DFT results

When VFePdPt [I-4m2, tetragonal] is calculated with r2SCAN, the shortest Fe–Pt distance is 2.69 angstrom and the shortest V–Pd distance is 2.69 angstrom.
We ran r²SCAN+rVV10 on C9H14O3 [P-1, triclinic] and found that its shortest H–O distance is 0.98 angstrom, its shortest C–H distance is 1.08 angstrom and its shortest C–O distance is 1.37 angstrom.
We ran r²SCAN+rVV10 on Cd2PtBr8 [C2/m] and found that its shortest Pt–Br distance is 2.49 angstrom and its shortest Cd–Br distance is 2.54 angstrom.
We ran r2SCAN on La6Ni3Cu [P2_1/m, monoclinic] and found that its nearest-neighbour spacing d(Ni–Ni) is 2.46 angstrom, its shortest La–Ni distance is 2.72 angstrom and its shortest Ni–Cu distance is 2.89 angstrom.